Calculated properties

Crystal & Symmetry & Case & Functional & Remark & Work function [eV] \\
\hline
IrF3(10-10) & R-3c, rhombohedral & film thickness 4.3 Å & HSEsol & doubtful & 7.99 \\
Zr2TaSi2(100) & P4/mbm, tetragonal & film thickness 10.2 Å & r2SCAN+SOC & - & 3.71 \\
Pd4NiIn5(110) & P4/mmm, tetragonal & film thickness 4.5 Å & r2SCAN+rVV10 & - & 4.56 \\
MnFeAs(10-10) & P-62m, hexagonal & film thickness 16.1 Å & r2SCAN+rVV10 & - & 4.30 \\
Ti4C(10-11) & R-3m, rhombohedral & film thickness 7.7 Å & DFT (r2SCAN) & - & 3.17 \\
NdCo2As2(101) & I4/mmm, tetragonal & film thickness 7.4 Å & DFT (PBEsol) & - & 4.44 \\
MoSi2-type OsAl2(001) & - & film thickness 8.3 Å & HSE12 & doubtful & 2.60 \\
Rh3Sn & Pm-3m & (111) surface, 11.3 Å film & SCAN+rVV10 & - & 4.79 \\